Compound & Space group & Theory & Magnetic moment on the zirconium atom [μB] \\
\hline
HfZrPtCu & Amm2 & DFT (r2SCAN) & 0.11 \\